- diamond cubic Si (space group Fd-3m), Au on Si's site next to N on Si's site, charge +1, spin 1/2, about C1 symmetry, nucleus: Si with 4 Si at 2.35 to 2.36 Å, 7.84 Å from the atom with the most spin: r2SCAN on HSE06 geometries net spin on the atom (in its Voronoi cell) 0.031 electrons